Simulation summary

KLiTe in P4/nmm
functional: Boltzmann equation in r2SCAN
r2SCAN BTE coherent share of κ_lat at 300 K: 2.84 %
κL,max/κL,min (r2SCAN+vdW, 300 K): 1.92
smallest principal value of the lattice thermal conductivity tensor at 300 K from r²SCAN with van der Waals interactions: 1.47 W/mK
mode-averaged phonon linewidth normalized by frequency at 300 K in r2SCAN with van der Waals corrections: 2.16 %
mean lattice contribution to the thermal conductivity at 300 K in r2SCAN (r2SCAN+vdW for layered and chain materials): 2.37 W/mK

zinc-blende BeSe in F-43m, #216
functional: Boltzmann equation in r2SCAN
r2SCAN BTE coherent share of κ_lat at 300 K: 0.34 %
lattice thermal conductivity anisotropy ratio κ_max/κ_min at 300 K (BTE, r2SCAN): 1.00
κ_lat along the lowest-conductivity axis (T = 300 K, BTE, r²SCAN): 99.84 W/mK
r2SCAN Boltzmann-equation mean phonon linewidth relative to frequency at 300 K: 0.20 %
r2SCAN direction-averaged lattice thermal conductivity κL at 300 K: 99.8 W/mK